Computed values

Within MACE-MPA-0 (machine-learned potential), NiPdCo2 (P-6m2) is found to have a bulk modulus of 204 GPa.
Within r2SCAN, Nb4Fe2Rb2O13 (C2/m) is found to have a net magnetic moment of 0.4 μB per atom.